First-principles data

Q: What does r²SCAN-D4//ωB97X-D3(BJ) give for the reaction TeH(SH)(g) + e⁻ → TeH⁻(g) + SH(g) (remark: not checked against measurements)?
A: The thermochemical threshold at 0 K is 0.10 eV.